Computed values

| formula | case | method | atoms-in-molecules (AIM) charge on Sc [e] | Hirshfeld atomic spin moment, Sc [Bohr magnetons] | N↑ − N↓ [Bohr magnetons] | minimum Sc–Se distance [Å] | minimum Sc–In distance [Å] |
|---|---|---|---|---|---|---|---|
| lone scandium atom on a free-standing one-layer InSe membrane with one missing Se atom in the top face | where it lands from above | r2SCAN+rVV10 | 1.38 | 0.57 | 1 | 2.67 | 2.86 |